Calculated properties

a vacuum-separated HfO2 (100) slab containing 6 cation planes and constructed from the non-centrosymmetric orthorhombic structure (space group Pca2_1) (polar axis c, 1×2 cell, bare, doped with 2 Sc for Hf and 1 O vacancy per 51 Å² cell, dopants in the outermost cation layer) was studied in LDA on r²SCAN+rVV10 geometries (remark: the same calculation in r2SCAN+rVV10 missed its lab check; the doped film is only metastable with the dopants in the middle; includes a rearrangement of a face with the dopants in the middle), where its dopant segregation energy referenced to the mid-film site, negative when segregation is favored equals -0.761 eV per Sc.